Simulation summary

amorphous HfO2 with 6.7 OH/nm², (cyclopentadienyl)trimethoxohafnium adsorbed on a full inhibitor layer of butanethiol (bound by BuSH + OH* → C4H9S* + H2O; 3.3 per nm²), less one molecule per cell,, 1.19 nm² cell / transition-state theory on rev-vdW-DF2//r²SCAN+rVV10 (remark: not checked against measurements; one patch of a glass that a learned potential made; with estimated vibrations) / activation energy for molecular desorption from the Arrhenius equation at 250 °C 1.23 eV / log10 of the molecular desorption rate constant in s⁻¹ at 150 °C 7.1 / log10 of the molecular desorption rate constant in s⁻¹ at 250 °C 9.9 / log10 of the molecular desorption rate constant in s⁻¹ at 350 °C 11.8